Calculated properties

Calculations on an inhibitor layer of bis(dimethylamino)dimethylsilane (bound by SiMe2(NMe2)2 + H* → SiC4H12N* + C2H7N) on amorphous HfO2 with 6.7 OH per nm² (1.19 nm² cell) with ωB97M-V//r²SCAN+rVV10 (remark: r2SCAN+rVV10 missed its lab check on layers' densities and losses; one patch of a glass that a learned potential made; sensitive to the site) yield a mean reaction energy of the molecules added between 0 and 0.8 per nm² of -1.35 eV. With r²SCAN+rVV10, we obtain for an inhibitor layer of pyridine (bound by pyridine → pyridine*) on (0001) surface of wurtzite CoO bearing 5.7 bridging OH groups per square nanometre, representing cobalt native oxide (in-plane cell area 1.40 nm²) (remark: this method missed its lab check on layers' densities and losses; this layer may not form) a mean reaction energy of the molecules added between 0 and 0.7 per nm² of -1.00 eV, a mean reaction energy of the molecules added between 0.7 and 1.4 per nm² of -1.11 eV, a mean reaction energy of the molecules added between 1.4 and 2.1 per nm² of -1.23 eV, a mean reaction energy of the molecules added between 2.1 and 2.8 per nm² of -1.43 eV and a mean reaction energy of the molecules added between 2.8 and 3.6 per nm² of -0.08 eV. Calculations on an inhibitor layer of pentanenitrile (bound by BuCN → C5H8N* + ½ H2) on pristine (100) surface of TiN (in-plane cell area 1.78 nm²) with optB88-vdW//r²SCAN+rVV10 (remark: r2SCAN+rVV10 missed its lab check on layers' densities and losses) yield a mean reaction energy of the molecules added between 0 and 0.6 per nm² of -1.12 eV, a mean reaction energy of the molecules added between 0.6 and 1.1 per nm² of -1.21 eV, a mean reaction energy of the molecules added between 1.1 and 1.7 per nm² of -1.22 eV, a mean reaction energy of the molecules added between 1.7 and 2.2 per nm² of -1.37 eV, a mean reaction energy of the molecules added between 2.2 and 2.8 per nm² of -1.17 eV and a mean reaction energy of the molecules added between 2.8 and 3.4 per nm² of -0.52 eV. With r²SCAN+rVV10 on rev-vdW-DF2 geometries, we obtain for an ordered monolayer of the thiol C4H10S (R-SH → RS* + ½ H2, R = butyl) on clean copper (111) surface (remark: not checked against measurements; without the metal adatoms that real thiolates bind; a small difference, which magnifies errors) a grafting energy per additional molecule between grafting densities of 3.64 and 4.55 nm⁻² (negative = favourable) of -1.4 eV and a grafting energy per additional molecule between grafting densities of 4.55 and 5.21 nm⁻² (negative = favourable) of -1.6 eV. With BEEF-vdW on rev-vdW-DF2 geometries, we obtain for an ordered monolayer of the thiol C12H10S (R-SH → RS* + ½ H2, R = biphenyl-4-yl) on clean molybdenum (110) surface (remark: not checked against measurements; a small difference, which magnifies errors) a grafting energy per additional molecule between grafting densities of 3.58 and 4.09 nm⁻² (negative = favourable) of -3.1 eV and a grafting energy per additional molecule between grafting densities of 4.09 and 4.77 nm⁻² (negative = favourable) of -2.3 eV. Calculations on an ordered monolayer of the phosphonic acid C6H7O3P (R-PO(OH)2 → RPO3H* + ½ H2, R = phenyl) on clean tungsten (110) surface with rev-vdW-DF2 (remark: not checked against measurements; a small difference, which magnifies errors) yield a grafting energy per additional molecule between grafting densities of 3.54 and 4.04 nm⁻² (negative = favourable) of -3.3 eV and a grafting energy per additional molecule between grafting densities of 4.04 and 4.72 nm⁻² (negative = favourable) of -4.2 eV. With optB88-vdW on rev-vdW-DF2 geometries, we obtain for an ordered monolayer of the silanetriol C12H25F3O3Si (O-H* + R-Si(OH)3 → O-Si(OH)2R* + H2O, R = 12,12,12-trifluorododecyl) on α-cristobalite SiO2(101) with 4.9 Q³ silanols per nm² (remark: not checked against measurements; the silanes aren't cross-linked; a small difference, which magnifies errors) a grafting energy per additional molecule between grafting densities of 2.45 and 4.90 nm⁻² (negative = favourable) of -2.1 eV. With ωB97M-V//r²SCAN+rVV10, we obtain for an inhibitor layer of aniline (bound by aniline + OH* → C6H6N* + H2O) on OH-terminated amorphous Al2O3 (7.2 OH nm⁻²) (in-plane cell area 1.11 nm²) (remark: r2SCAN+rVV10 missed its lab check on layers' densities and losses; one patch of a glass that a learned potential made; the slab has a lower form) a mean reaction energy of the molecules added between 0 and 0.9 per nm² of 0.06 eV, a mean reaction energy of the molecules added between 0.9 and 1.8 per nm² of 0.15 eV, a mean reaction energy of the molecules added between 1.8 and 2.7 per nm² of 0.14 eV and a mean reaction energy of the molecules added between 2.7 and 3.6 per nm² of 0.39 eV.